compound; symmetry; system; method; CBM effective mass [m_e]
SrLu2HfO6; R-3; -1% biaxial strain in the (0001) plane; GGA-PBEsol; 0.43